Computed values

## TiN(111), with a full layer of O in the places of the next N, and H on one O in three, reaction O-H* + HfCl4 → O-HfCl3* + HCl at a full inhibitor layer of 3-hexyne (bound by hexyne + H* → C6H11*; 3.1 per nm²), less one molecule per cell,, 1.62 nm² cell
optB88-vdW//r2SCAN+rVV10 results
remark: not checked against measurements; the top may be a constrained point on the way into the layer
E_TS relative to the separated reactants: -0.04 eV
activation barrier from the adsorbed state: 0.65 eV
inhibitor-induced shift in transition-state energy (inhibited minus uninhibited surface, each at its best site): 1.02 eV

## OH-terminated amorphous SiO₂ (4.1 OH nm⁻²), reaction Si(OH)(OtBu)3 → C12H27O4Si* + H* (by O-H scission, and then H2O leaves to the gas; Si(OH)(OtBu)3 = tris(tert-butoxy)(hydroxy)silane) at a full inhibitor layer of (dimethylamino)trimethylsilane (bound by SiMe3(NMe2) + H* → SiC3H9* + C2H7N; 2.8 per nm²), 1.45 nm² supercell
r2SCAN+rVV10 results
remark: an unconfirmed saddle; one patch of a glass that a learned potential made; the slab has a lower form
shorter reacting H–O bond distance at the saddle point: 0.96 angstrom
longer of the two reacting H-O distances at the TS: 2.39 angstrom
shorter reacting O–Si bond distance at the saddle point: 1.66 angstrom
longer of the two reacting O-Si distances at the TS: 2.74 angstrom

## bare Ru(0001), reaction Ru(EtCp)2 → C14H17Ru* + H* (by C-H scission; Ru(EtCp)2 = bis(ethylcyclopentadienyl)ruthenium) at a full inhibitor layer of 1-hexene (bound by BuCHCH2 → C6H11* + ½ H2; 4.4 per nm²), less one molecule per cell,, 1.57 nm² cell, gas at 10 Pa
transition-state theory on r2SCAN+rVV10 results
remark: not checked against measurements; an unconfirmed saddle; assumes that the H is carried off; with estimated vibrations
log10(r_net / s⁻¹) per site at 150 °C, competing reactions neglected: 4.0
log10(r_net / s⁻¹) per site at 250 °C, competing reactions neglected: 3.2
log10(r_net / s⁻¹) per site at 350 °C, competing reactions neglected: 2.5

## amorphous HfO2 with 6.7 OH per nm², reaction O-H* + Si3H8 → O-SiH(SiH3)2* + H2, 1.19 nm² cell, gas at 10 Pa
transition-state theory on rev-vdW-DF2//r2SCAN+rVV10 results
remark: this method missed its lab check on sticking probabilities; one patch of a glass that a learned potential made
log10(r_net / s⁻¹) per site at 150 °C, competing reactions neglected: -6.1
log10(r_net / s⁻¹) per site at 250 °C, competing reactions neglected: -5.3
log10(r_net / s⁻¹) per site at 350 °C, competing reactions neglected: -4.7
log10(r_net / s⁻¹) per site at 450 °C, competing reactions neglected: -4.3

## amorphous Si3N4 with 4.3 NH2 and 4.3 NH per nm², reaction [C8H17O3P]H* + HfCl4 → [C8H17O3P]HfCl3* + HCl at a full inhibitor layer of octylphosphonic acid (bound by OctPO3H2 + NH2* → PC8H18O3* + NH3; 4.3 per nm²), less one molecule per cell,, 1.16 nm² cell, gas at 10 Pa
transition-state theory on rev-vdW-DF2//r2SCAN+rVV10 results
remark: not checked against measurements; a chelated product may be lower; from a constrained structure, not a true saddle; its edge-sharing tetrahedra may be unusually reactive; one patch of a glass that a learned potential made; the reference layer relaxed to a lower form; the separated products may be too high; the slab has a lower form; the top may be a constrained point on the way into the layer; with estimated vibrations
log10(r_net / s⁻¹) per site at 150 °C, competing reactions neglected: -1.5
log10(r_net / s⁻¹) per site at 250 °C, competing reactions neglected: -1.3
log10(r_net / s⁻¹) per site at 350 °C, competing reactions neglected: -1.2

## clean (111) facet of Cu, reaction C2F3O2* + H2 → CF3COOH + H* at a full inhibitor layer of CF3COOH (bound by CF3COOH → C2O2F3* + ½ H2; 6.1 per nm²), lateral cell area 1.48 nm², under 10 Pa of gas
transition-state theory on r2SCAN+rVV10 results
remark: this method missed its lab check on layers' densities and losses
log10(r_net / s⁻¹) per site at 150 °C, competing reactions neglected: -5.9
log10(r_net / s⁻¹) per site at 250 °C, competing reactions neglected: -4.3
log10(r_net / s⁻¹) per site at 350 °C, competing reactions neglected: -3.2
log10(r_net / s⁻¹) per site at 450 °C, competing reactions neglected: -2.4

## bare W(110), reaction C4H11O3Si* + H2O → Si(nBu)(OH)3 + OH* at a full inhibitor layer of butyltrihydroxysilane (bound by Si(nBu)(OH)3 → SiC4H11O3* + ½ H2; 5.4 per nm²), 1.48 nm² cell
RPBE//r2SCAN+rVV10 results
remark: r2SCAN+rVV10 missed its lab check on layers' densities and losses; other bonds change too
ΔE, separated reactants → separated products: -0.72 eV

## native oxide of molybdenum, modeled as amorphous MoO₃ with 4.1 OH per nm², reaction Ru(EtCp)2 → C14H17Ru* + H* (by C-H scission; Ru(EtCp)2 = bis(ethylcyclopentadienyl)ruthenium) at a full inhibitor layer of bis(dimethylamino)dimethylsilane (bound by SiMe2(NMe2)2 + H* → SiC4H12N* + C2H7N; 2.0 per nm²), less one molecule per cell,, lateral cell area 1.46 nm², under 10 Pa of gas
transition-state theory on r2SCAN+rVV10 results
remark: not checked against measurements; from a constrained structure, not a true saddle; one patch of a glass that a learned potential made; the adsorbed precursor is ionized, so this holds only at about one per cell; the product can fall back, so it assumes a further step that takes 1 s; with estimated vibrations
log10(r_net / s⁻¹) per site at 150 °C, competing reactions neglected: -5.9
log10(r_net / s⁻¹) per site at 250 °C, competing reactions neglected: -7.4
log10(r_net / s⁻¹) per site at 350 °C, competing reactions neglected: -8.4